formula, symmetry, system, theory, calculated Eg (direct) [eV], experiment
BeCdSe2, Cm, -, HSE12, 2.772, -
SrCdO2, P4/mmm, -, r2SCAN+D3(BJ)-ATM, 0.940, -
NaAg4Cl5, I4/mmm, +0.75% uniaxial deformation along [001], r2SCAN, 2.967, -
SiC, P42/mnm, -, GFN1-xTB (tight binding), 3.452, "SiC (3C, F-43m): smallest direct gap 5.8 eV (X5v-X1c critical point transition, assigned with band calculation, reflectivity)"
RbCdClBr2, P21/m, -0.75% biaxial strain in the (001) plane, HSE06, 4.332, -
SnGeO4, Cmmm, -1.5% biaxial strain in the (001) plane, WC, 1.172, -
Lu2S2Te, Immm, -, r2SCAN, 2.427, -
Li3PSe4, Pmn21, at 3 GPa, evGW0@r2SCAN, 3.697, -